HSE06 gives Be_{Sn} in tetragonal RuSn2 (I4/mcm) (1 out of 16) a D(E) averaged from about 0.4 eV below to about 0.4 eV above E_F of 0.449 states/eV per atom.
rev-vdW-DF2 gives Cu_{Co} in L12 CoPt3 (1 out of 8) a D(E) averaged from about 0.4 eV below to about 0.4 eV above E_F of 1.260 states/eV per atom, a spin polarization near E_F of -40.29 %, a cell spin magnetic moment of 18.53 Bohr magnetons and a highest spin moment of any atom of 1.897 Bohr magnetons.